When K₂CoF₆ [Fm3̄m] is calculated with r2SCAN+U, the Curie Weiss temperature is -0.75 K. We ran r2SCAN+rVV10 on CuAsO₂ [P1̄] and found that its electrons per atom (filled shells, O 2p) is 4.9 and its band centre from the valence band top (filled shells, O 2p) is -5.30 eV.